DFT results

crystal  symmetry  theory  band-gap shift per unit pressure [meV/GPa]  calculated ∂Eg/∂(ln V) [eV]  calculated direct-gap volume deformation potential aV [eV]  fractional change in magnetic moment per fractional change in volume  inverse volume compressibility [GPa]
ZnNiCr4O8  Cm  r²SCAN+U  -0.4  0.07  0.05  0.22  198